DFT results

DFT (r2SCAN) run on barium calcium yttrium telluride (Ba₂CaYTe₄) (P2/m) finished: density of states within about 0.4 eV of the Fermi level = 0.313 states/eV per atom
DFT (PBEsol) run on Cs2PdAuO4 (Amm2), neutral Pd vacancy, 32-atom cell finished: density of states within about 0.4 eV of the Fermi level = 0.676 states/eV per atom
r²SCAN+SOC run on C2 Hf2 N5 Ti5 (C2/m) finished: density of states within about 0.4 eV of the Fermi level = 0.324 states/eV per atom
DFT (LDA) run on magnesium copper tin selenide (MgCu₂SnSe₄) (P4̄2m), S atom occupying a Se lattice site (S_Se), 1 out of 16 (remark: doubtful: the average over energy may be far from the value at the Fermi level itself, and can even change the other way) finished: density of states within about 0.4 eV of the Fermi level = 0.231 states/eV per atom
SOGGA run on zinc vanadium aluminum oxide (ZnVAlO₄) (Imma), neutral antisite vanadium on the Zn sublattice, supercell size: 28 atoms finished: density of states within about 0.4 eV of the Fermi level = 0.452 states/eV per atom, spin polarisation near the Fermi level = 54.19 %, net spin moment of the cell = 9.02 μB, largest spin moment on one atom = 1.953 μB
rVV10 run on PdNi5Se8 (I-4m2), neutral Ni vacancy (4-fold site), 28-atom cell finished: density of states within about 0.4 eV of the Fermi level = 0.579 states/eV per atom
optB88-vdW run on As1 Nb3 Te3 (P6₃/m), Pb atom occupying an As lattice site (Pb_As), 1 out of 6 finished: density of states within about 0.4 eV of the Fermi level = 0.467 states/eV per atom
r²SCAN-L run on As1 B2 Nb5 (Fmmm), neutral Nb vacancy (V_Nb) (3-fold site), supercell size: 32 atoms finished: density of states within about 0.4 eV of the Fermi level = 0.402 states/eV per atom
r²SCAN+D3(BJ) run on Mo1 Se2 Te2 V1 (P6̄m2), Ta atom occupying a vanadium lattice site (Ta_V), 1 out of 4 finished: density of states within about 0.4 eV of the Fermi level = 0.400 states/eV per atom, spin polarisation near the Fermi level = 7.43 %, net spin moment of the cell = 4.114 μB, largest spin moment on one atom = 1.408 μB
rev-vdW-DF2 run on C1 Si4 (Imm2) finished: density of states within about 0.4 eV of the Fermi level = 0.072 states/eV per atom
DFT (r2SCAN) run on hafnium titanium chromium nitride (HfTi₃Cr₃N₇) (R3m), Pb atom occupying a Ti lattice site (Pb_Ti) (site 1 of 3), 16.7% Pb doping finished: density of states within about 0.4 eV of the Fermi level = 0.256 states/eV per atom, spin polarisation near the Fermi level = -27.99 %, net spin moment of the cell = 12.79 μB, largest spin moment on one atom = 2.753 μB
DFT (r2SCAN) run on tantalum chromium nitride (Ta₃Cr₅N₄) (P4mm), Mo atom occupying a Cr lattice site (Mo_Cr) (site 5 of 5), 10% Mo doping (remark: doubtful) finished: density of states within about 0.4 eV of the Fermi level = 0.311 states/eV per atom, spin polarisation near the Fermi level = -10.58 %, net spin moment of the cell = 3.123 μB, largest spin moment on one atom = 2.499 μB